BaZr0.25Ge0.75O3/K0.5Na0.5Ta0.25Nb0.75O3 heterojunction (substrate: K0.5Na0.5Ta0.25Nb0.75O3(001)) / a dielectric-dependent hybrid + SOC (remark: this method failed a lab check: barrier for electrons) / CBO (K0.5Na0.5Ta0.25Nb0.75O3 relative to BaZr0.25Ge0.75O3) -0.990 eV
PbZr0.75Sn0.25O3/BiScO3 heterojunction (substrate: PbZr0.75Sn0.25O3(001)) / a dielectric-dependent hybrid + SOC (remark: this method failed a lab check: barrier for electrons) / CBO (BiScO3 relative to PbZr0.75Sn0.25O3) -0.160 eV
In0.125Al0.875N/Al0.375Ga0.625N heterojunction (substrate: GaN(0001)) / HSE06 + SOC / CBO (Al0.375Ga0.625N relative to In0.125Al0.875N) -0.228 eV / calculated energy gap of In0.125Al0.875N 4.338 eV / calculated energy gap of Al0.375Ga0.625N 3.881 eV
Mg0.1875Zn0.8125O/Mg0.0625Zn0.9375O heterojunction (substrate: GaN(10−10)) / HSE06 + SOC / CBO (Mg0.0625Zn0.9375O relative to Mg0.1875Zn0.8125O) -0.150 eV / calculated energy gap of Mg0.1875Zn0.8125O 2.847 eV / calculated energy gap of Mg0.0625Zn0.9375O 2.605 eV
SrGeO3/La0.5Bi0.5GaO3 heterojunction (substrate: SrTiO3(001)) / a dielectric-dependent hybrid + SOC (remark: this method failed a lab check: barrier for electrons) / CBO (La0.5Bi0.5GaO3 relative to SrGeO3) 2.453 eV
Al0.125Ga0.875N/GaN on Mg0.0625Zn0.9375O(0001) / HSE06 + SOC / CBO (GaN relative to Al0.125Ga0.875N) -0.123 eV / calculated energy gap of Al0.125Ga0.875N 3.244 eV / calculated energy gap of GaN 3.029 eV
Al0.625Ga0.375P/Al0.125Ga0.875P heterojunction (substrate: GaP(110)) / HSE06 + SOC / CBO (Al0.125Ga0.875P relative to Al0.625Ga0.375P) 0.310 eV / VBO (Al0.625Ga0.375P relative to Al0.125Ga0.875P) -0.283 eV / calculated energy gap of Al0.625Ga0.375P 2.199 eV / calculated energy gap of Al0.125Ga0.875P 2.226 eV
Ge0.96875Sn0.03125/Al0.3125Ga0.6875As heterojunction (substrate: Ge(110)) / HSE06 + SOC (remark: this method failed a lab check: barrier for electrons) / CBO (Al0.3125Ga0.6875As relative to Ge0.96875Sn0.03125) 0.280 eV